{"compound": "HfWN2", "space_group": "P-6m2", "system": "-2.4% biaxial strain in the (0001) plane", "method": "DFT (PBE)", "length of lattice vector a [angstrom]": 2.894, "lattice constant c [angstrom]": 5.863, "density ρ [g/cc]": 15.24, "average nearest-neighbor distance [angstrom]": 2.177, "minimum distance from W to its nearest neighbors [angstrom]": 2.128, "longest W bond length in the first coordination shell [angstrom]": 2.128}